Calculated properties

Within PBE, RuNiAl2 (110) in #123 (6.3 Å thin film) (remark: doubtful: it includes the strain energy of another functional's geometry) is found to have a γ_surf of 1.91 J m⁻². Within PBEsol, the (110) surface of ZrPtSi in F-43m (4.3 Å film) is found to have a γ_surf of 2.08 J m⁻². Within WC, Ta2TiC3 (10-10) in #164 (10.8 Å thin film) (remark: doubtful: it includes the strain energy of another functional's geometry) is found to have a γ_surf of 4.21 J m⁻². RuPt (11-20) in #187 (8.2 Å thin film) was studied in r2SCAN, where its γ_surf equals 2.45 J m⁻². Within PBE, Au3CuSn4 (100) in #12 (5.5 Å thin film) is found to have a γ_surf of 0.74 J m⁻². Within PBE, wurtzite ZnS (10-10) (6.6 Å thin film) (remark: doubtful: it includes the strain energy of another functional's geometry) is found to have a γ_surf of 0.37 J m⁻². Within PBE+D3(BJ), Cd2AsCl (11-20) in #160 (4.4 Å thin film) (remark: doubtful: it includes the strain energy of another functional's geometry) is found to have a γ_surf of 0.25 J m⁻². Within r2SCAN, AgAl5 (001) in #10 (13.9 Å thin film) is found to have a γ_surf of 0.91 J m⁻². Within PBE+D3, the (100) surface of α-CdSO4 in Pmn21 (9.8 Å film) (remark: doubtful: it includes the strain energy of another functional's geometry) is found to have a γ_surf of 0.53 J m⁻². Within LDA, CdZn4S5 (100) in #119 (5.9 Å thin film) (remark: doubtful: it includes the strain energy of another functional's geometry) is found to have a γ_surf of 0.71 J m⁻². RbAgHfTe3 (001) in #11 (10.0 Å thin film) was studied in MACE-MPA-0+D3(BJ) (machine-learned potential), where its γ_surf equals 0.43 J m⁻². MgGeN2 (11-20) in #166 (5.9 Å thin film) was studied in PBEsol, where its γ_surf equals 2.02 J m⁻². Within PBEsol, SnGeO4 (001) in #113 (12.2 Å thin film) is found to have a γ_surf of 2.33 J m⁻². FeSi-type CrSi (001) (9.1 Å thin film) was studied in LDA (remark: doubtful: it includes the strain energy of another functional's geometry), where its γ_surf equals 2.55 J m⁻². Ni2GeSi (010) in #31 (5.2 Å thin film) was studied in PBEsol, where its γ_surf equals 1.89 J m⁻². Within r2SCAN, vacancy-ordered double perovskite Cs2SnI6 (111) (13.9 Å thin film) (remark: doubtful: it includes the strain energy of another functional's geometry) is found to have a γ_surf of 0.06 J m⁻².